W2Ir3B5 (Imm2, #44) / DFT-r2SCAN / nearest neighbours (B–B) 1.77 Å / nearest neighbours (Ir–B) 2.16 Å / nearest neighbours (W–B) 2.21 Å
Sc2SeI2 (R-3m, #166) / r2SCAN+rVV10 / nearest neighbours (Sc–Se) 2.68 Å / nearest neighbours (Sc–I) 2.98 Å
La2MgPd3Zn4 (P-4m2, #115) / DFT-r2SCAN / nearest neighbours (Pd–Zn) 2.59 Å / nearest neighbours (Mg–Zn) 2.66 Å / nearest neighbours (La–Pd) 3.14 Å
MgZr3NiIr2Al2 (Amm2, #38) / DFT-r2SCAN / nearest neighbours (Ni–Al) 2.43 Å / nearest neighbours (Mg–Ni) 2.57 Å / nearest neighbours (Zr–Ir) 2.73 Å / nearest neighbours (Zr–Ni) 2.76 Å
Ca2AuZn7 (P-4m2, #115) / DFT-r2SCAN / nearest neighbours (Zn–Zn) 2.46 Å / nearest neighbours (Au–Zn) 2.59 Å / nearest neighbours (Ca–Zn) 3.18 Å
Y3Mg2Ir2PdZn (Amm2, #38) / DFT-r2SCAN / nearest neighbours (Pd–Zn) 2.65 Å / nearest neighbours (Mg–Pd) 2.69 Å / nearest neighbours (Ir–Zn) 2.78 Å / nearest neighbours (Y–Ir) 2.93 Å
La2AgSe (Cmcm, #63) / r2SCAN+rVV10 / nearest neighbours (Ag–Ag) 2.94 Å / nearest neighbours (La–Se) 3.01 Å
K2CuP4O12 (Cc) / r2SCAN+U / nearest neighbours (P–O) 1.47 Å / nearest neighbours (Cu–O) 1.95 Å / nearest neighbours (K–O) 2.64 Å
LaMn2Al3 (P6/mmm, #191) / DFT-r2SCAN / nearest neighbours (Mn–Al) 2.68 Å / nearest neighbours (La–Mn) 3.19 Å
Ca2Pt3Sn5 (Pnma, #62) / DFT-r2SCAN / nearest neighbours (Pt–Sn) 2.65 Å / nearest neighbours (Ca–Pt) 2.93 Å / nearest neighbours (Ca–Sn) 3.17 Å
Ta3MoS6 (P6322, #182) / DFT-r2SCAN / nearest neighbours (Mo–S) 2.44 Å / nearest neighbours (Ta–S) 2.47 Å
Sr2TbPaS6 (P21/c, #14) / r2SCAN+rVV10 / nearest neighbours (Pa–S) 2.63 Å / nearest neighbours (Tb–S) 2.71 Å / nearest neighbours (Sr–S) 2.97 Å
Sr2CrUO6 (P21/c) / r2SCAN+U / nearest neighbours (Cr–O) 2.00 Å / nearest neighbours (U–O) 2.14 Å / nearest neighbours (Sr–O) 2.55 Å
manganese(IV) oxide (MnO2) (Pbcn, #60) / r2SCAN+U / nearest neighbours (Mn–O) 1.88 Å
K2SiSe3 (C2/m, #12) / r2SCAN+rVV10 / nearest neighbours (Si–Se) 2.22 Å / nearest neighbours (K–Se) 3.22 Å
C10H18CaCl2F2N2O4 (P21) / r2SCAN+rVV10 / nearest neighbours (O–H) 0.97 Å / nearest neighbours (N–H) 1.02 Å / nearest neighbours (C–H) 1.08 Å / nearest neighbours (C–O) 1.24 Å / nearest neighbours (C–C) 1.32 Å / nearest neighbours (C–F) 1.32 Å